DFT results

DFT-r2SCAN run on YW15Rh48 (Fmm2, #42) finished: mass density = 14.27 g/cm^3, energy above the lowest-energy combination of other phases = 3 meV atom⁻¹, E_coh = 6.31 eV per atom, electronic density of states at the Fermi level N(EF) = 0.72 per eV per atom
DFT-r2SCAN run on Tb2Co2In (Cmmm) finished: mass density = 8.69 g/cm^3, energy above the lowest-energy combination of other phases = 4 meV atom⁻¹, electronic density of states at the Fermi level N(EF) = 0.56 per eV per atom
r2SCAN+rVV10 run on K2Ti4O9 (C2/m, #12) finished: mass density = 3.50 g/cm^3, energy above the lowest-energy combination of other phases = 1 meV atom⁻¹, E_coh = 6.31 eV per atom
r2SCAN+rVV10 run on 2H-MoTe2 (P63/mmc), no spin finished: mass density = 7.57 g/cm^3, E_coh = 3.98 eV per atom [experimental value: MoTe2 (2H (α), P63/mmc): density = 7.8 g/cm³; MoTe2 (P63/mmc): cohesive energy = 4.05 eV per atom (heats of formation)]